DFT results

According to r²SCAN+rVV10, MoO2Cl2 adsorbed on a full inhibitor layer of acetylacetone (enol) (bound by Hacac → C5H7O2* + ½ H2; 2.4 per nm²), less one molecule per cell, on bare Pt(111) surface (1.67 nm² cell) has a closest Cl···Pt contact, Cl of the molecule to Pt of the surface of 2.41 Å, a closest Mo···Pt contact, Mo of the molecule to Pt of the surface of 2.50 Å, a height of the precursor Mo atom above the topmost heavy atom of the undisturbed layer of -0.9 Å and a total Bader charge of the adsorbed molecule of -0.26 e.